First-principles data

According to r2SCAN+rVV10, a short-circuited Pd(001)/BaTiO$_{3}$(001)/Pd(001) capacitor with a tetragonal P4mm film (17 cation planes thick, ending in TiO2, fcc Pd strained to fit the film, abrupt single-domain model, at the interface that the polarization points away from) (remark: not checked against measurements) has an interfacial O–Pd contact density (O in the film, Pd in the electrode) of 12.7 per nm², a length of the shortest contact between oxygen in the film and palladium in the electrode of 2.13 Å, an average contact length d$_{avg}$ from oxygen in the film to palladium in the electrode of 2.13 Å, an interfacial Ti–Pd contact density (Ti in the film, Pd in the electrode) of 25.4 per nm², a length of the shortest contact between titanium in the film and palladium in the electrode of 2.96 Å and an average contact length d$_{avg}$ from titanium in the film to palladium in the electrode of 2.96 Å.
At the r2SCAN+rVV10 level, an orthorhombic (Pca2_1) Hf$_{0.5}$Zr$_{0.5}$O$_{2}$(001) ferroelectric capacitor with Pd(111) electrodes at zero bias (8 cation planes thick, ordered alloy, fcc Pd strained to fit the film, abrupt single-domain model, polarization counted from cubic fluorite, at the interface that the polarization points toward) (remark: not checked against measurements; the electrode is strained by up to 5.4%) shows an interfacial O–Pd contact density (O in the film, Pd in the electrode) of 7.6 per nm², a length of the shortest contact between oxygen in the film and palladium in the electrode of 2.22 Å, an average contact length d$_{avg}$ from oxygen in the film to palladium in the electrode of 2.24 Å, an interfacial Zr–Pd contact density (Zr in the film, Pd in the electrode) of 15.1 per nm², a length of the shortest contact between zirconium in the film and palladium in the electrode of 2.75 Å and an average contact length d$_{avg}$ from zirconium in the film to palladium in the electrode of 3.05 Å.